Computed values

crystal & space group & system & method & remark & conduction band minimum below the vacuum level [eV] & experiment \\
\hline
Zr3N4 & #166 & (11-20) surface, 6.8 Å film & DFT-PBEsol & - & 2.5 & - \\
Ba2OsH6 & #225 & (111) surface, 9.2 Å film & rVV10 & - & 1.3 & - \\
SnTeS4 & #12 & 2D slab, 3 layers & rVV10 & - & 5.5 & - \\
AlCl3 & R-3 & sheet, 2 layers & optB88-vdW & - & 2.6 & - \\
ThNF & #166 & (10-10) surface, 5.7 Å film & DFT-r2SCAN & - & 2.9 & - \\
GeS & - & neutral missing Ge atom in a sheet, 32-atom cell & HISS & doubtful & 6.3 & - \\
SrTiO3 & P21/m & (010) surface, 5.8 Å film & DFT-r2SCAN & - & 1.3 & SrTiO3 (Pm-3m): electron affinity 3.9 eV \\
AsS2 & #5 & 2D slab, 1 layer & rVV10 & - & 3.8 & - \\
CaHgO2 & P63/mmc & (11-20) surface, 7.1 Å film & r2SCAN+D3(BJ)-ATM & - & 2.3 & - \\
AsSeCl & - & neutral missing Cl atom in a sheet, 36-atom cell & DFT-PBEsol & doubtful & 4.6 & - \\
SrH2S2 & #164 & 2D slab, 4 layers & r2SCAN+D4 & - & 1.4 & - \\
SrBiO2Br & #11 & (010) surface, 4.2 Å film & DFT (LDA) & - & 3.3 & - \\
In3P2As & #5 & (100) surface, 12.6 Å film & HSEsol & - & 3.8 & - \\
M-fergusonite LuNbO4 & - & (110) surface, 14.0 Å film & sX-LDA & - & 1.8 & - \\
Cd4HgS4Te & #44 & (100) surface, 8.5 Å film & r2SCAN+rVV10 & - & 4.3 & - \\
BaYAgSe3 & #63 & (110) surface, 12.1 Å film & HSE12s & - & 2.9 & - \\
GeO2 & - & film, in (001) orientation,, about 10 Å thick, with Se for the outermost O & DFT-r2SCAN & - & 4.6 & - \\
ordered Cd0.5Zn0.5O & #33 & (010) surface, 10.3 Å film & DFT-HSE06 & - & 4.5 & - \\
scheelite-type RbO4I & - & (100) surface, 9.0 Å film & DFT-HSE06 & - & 4.4 & - \\
RbNaS & #129 & (100) surface, 7.0 Å film & SCAN & - & 1.7 & - \\
RbMoPO5Cl & #129 & (100) surface, 12.9 Å film & DFT-PBEsol & - & 4.5 & - \\
SnGeSeTe & #160 & (11-20) surface, 4.2 Å film & DFT-r2SCAN & - & 3.8 & - \\
Mg2AgGaSe4 & #121 & (100) surface, 8.9 Å film & DFT-HSE06 & - & 4.5 & - \\
MgHg3SeTe3 & #160 & (11-20) surface, 9.1 Å film & HISS & - & 4.0 & - \\
CuNbO3 & #2 & (010) surface, 18.0 Å film & HISS & - & 3.7 & - \\
NiSiO3 & #15 & (001) surface, 4.9 Å film & DFT-HSE06 & doubtful: the cells may differ in a second way, such as a distortion that only some of them made, so their differences needn't come from the stated change & 4.0 & - \\
RbNaTlBi & #160 & (11-20) surface, 7.9 Å film & DFT-PBEsol & - & 2.7 & - \\
ordered TlBr0.8I0.2 & #12 & (100) surface, 13.5 Å film & DFT-HSE06 & - & 2.7 & - \\
clinopyroxene MnGeO3 & - & (001) surface, 10.3 Å film & DFT-r2SCAN & not the ground state & 4.2 & - \\
Li2SrAg2P2 & R-3m & (10-11) surface, 7.4 Å film & DFT-HSE06 & - & 2.8 & - \\
MgTe & #59 & (010) surface, 7.0 Å film & BLYP & - & 2.9 & - \\
InGa5Te3Se3 & Cm & sheet, 1 layer & HSE06+D3 & doubtful & 3.3 & - \\